First-principles data

compound, symmetry, system, method, remark, isotropic ¹⁷⁷Hf hyperfine coupling a [MHz], axial ¹⁷⁷Hf hyperfine coupling b (A∥ = a + 2b) [MHz]
HZO, "Pc, #7", "(W_Hf + C_O) complex, polar orthorhombic phase, Hf and Zr in alternate (001) planes, charge -1, spin 1/2, on the O site with 1 Hf and 2 Zr at a mean 2.11 Å, about C1 symmetry, nucleus: Hf with 7 O at 2.03 to 2.28 Å, 3.75 Å from the atom with the most spin", DD-PBE0 on HSE06 geometries, hardly checked against measurements for such a metal; the isotropic part lacks core polarization, 2.50, 0.37
zircon-type hafnium silicate, -, "(N_O + Al_Si) complex, charge +3, spin 1/2, about C1 symmetry, nucleus: Hf with 8 O at 2.00 to 2.41 Å, 3.29 Å from the atom with the most spin", r2SCAN on HSE06 geometries, the isotropic part lacks core polarization, 22.7, 3.06
monoclinic HfO2, P21/c, "Os on Hf's site, charge 0, spin 1, about C1 symmetry, nucleus: Hf with 7 O at 2.04 to 2.29 Å, 3.35 Å from the atom with the most spin, mean of 2 alike", DFT-HSE06, hardly checked against measurements for such a metal; the isotropic part lacks core polarization, 8.19, 0.47